Computed values

ωB97M-V//r2SCAN+rVV10 predicts that SiMe3Cl adsorbed on hydroxylated bixbyite Y2O3(111), with 3.1 bridging OH per nm² (coverage 0.52 per nm², intact) (remark: not checked against measurements; at best metastable, as a reacted form is lower in r2SCAN+rVV10) has an adsorption energy (negative if bound) of -0.79 eV.
DFT-r2SCAN predicts that an O atom (bonded to 3 In and 1 Zn at 1.98 to 2.22 Å) in amorphous In-Ga-Zn oxide (In:Ga:Zn = 10:1:1) (defect-free, quenched sample 3) (remark: such values missed their lab check; a learned potential made the glass; the sign means little, as η is near 1) has a quadrupole coupling C_Q of ¹⁷O of -1.22 MHz and a field-gradient asymmetry η of 0.96.
HSE06 on r2SCAN geometries predicts that the intrinsic stacking fault on (111) in Si (space group Fd-3m) (in a short supercell) (remark: the same calculation in r2SCAN missed its lab check on alloys) has a fault energy of 52.5 mJ/m².
harmonic transition-state theory on optB88-vdW//rev-vdW-DF2 gives decomposition of adsorbed MoO(CH₃)Cl₂ to adsorbed MoOCl₂ and adsorbed CH₃ on the Mo(110) surface (remark: the same calculation in rev-vdW-DF2 missed its lab check on barriers; a bond is so stretched that an adsorbate may be little more than its pieces; the barrier may be far too high, as the path may not begin at the reactant's lowest pose; further bonds break past the saddle) a log10 of the forward rate constant in s⁻¹ (200 °C) of 8.9, a log10 of the forward rate constant in s⁻¹ (300 °C) of 9.5 and a log10 of the forward rate constant in s⁻¹ (400 °C) of 10.0.
ωB97M-V//PBE0-D3(BJ) predicts that gaseous Rh(CO)3 has a ground-state spin multiplicity of 2.
ωB97M-V//PBE0-D3(BJ) predicts that the gas-phase reaction [Li(NEtMe)]2 → 2 Li(NEtMe) (remark: not checked against measurements) has a dissociation enthalpy at 298 K of 223.4 kJ/mol, a Gibbs energy of reaction at 298 K and 1 bar of 169 kJ/mol, a Gibbs energy of reaction at 500 K and 1 bar of 129 kJ/mol and a Gibbs energy of reaction at 700 K and 1 bar of 90 kJ/mol.
RPBE on r2SCAN geometries predicts that H interstitial at the (111) coherent twin boundary in Cu (space group #225) (remark: not checked against measurements) has a segregation energy (on the lowest site in the fault, negative if bound) of -0.019 eV.
r2SCAN+rVV10 predicts that the reaction Si-N + NH3 → Si-NH2 + H-N of one molecule with one Si-N bond in amorphous Si3N4 (at one 1.84 Å bond picked as typical, with the attacked Si bonded to 4 N, and the leaving N to 3 Si at angles of 102° and 118° to the bond, at the transition state) (remark: a learned potential made the glass; other bonds change too; the highest of 2 saddles; a higher saddle may lie on the way) has an imaginary wavenumber with the rest of the glass held still of 787 cm-1, a distance from the attacked Si to the leaving N of 3.19 Å, a distance from the attacked Si to the molecule's N of 1.72 Å, a distance from the molecule's N to the transferred H of 1.42 Å and a distance from the leaving N to the transferred H of 1.15 Å.
DFT-PBEsol predicts that B-doped wurtzite AlN with B on 12.5% of cation sites (σ = 0, single SQS configuration, Al₄₂B₆N₄₈) has a static permittivity perpendicular to c (at fixed strain) of 8.81 and a static permittivity along c (at fixed strain) of 10.33.
PBEsol on rescaled r2SCAN geometries predicts that a free-standing 1.2 nm diameter [110] nanowire of PtAl (space group P213) (54 atoms per repeat, as Al27Pt27) (remark: not checked against measurements) has an excess energy over the bulk crystal (0 K) of 0.641 eV/atom and an excess energy per nominal surface area (0 K) of 2.14 J/m².
RPBE//rev-vdW-DF2 predicts that OH adsorbed on IrSi(011) with Si termination (axes b < a < c) (surface cell area 1.57 nm²) (remark: not checked against measurements; the surface itself rearranges) has a mean formation energy per adsorbate (10.2 per nm², against H2O(g) and H2(g)) of -0.32 eV.
DFT-r2SCAN gives Si-doped Σ9 (221)[11̄0] symmetric tilt grain boundary of fcc Ir (substitutional at an Ir site 2.4 Å from the GB plane, one solute per 0.89 nm²) (remark: this method missed its lab check) a segregation energy from a substitutional site in bulk Ir (negative if bound) of -0.04 eV.